DFT results

HSEsol gives kotoite (Mg3B2O6) a static permittivity of 7.0. As measured, it has a static permittivity of 7.2 (ceramic, at 16 GHz).
r2SCANh predicts that InBr [Cmcm] has a static permittivity of 52.6. In experiments on InBr (Cmcm), the static permittivity is 34.7.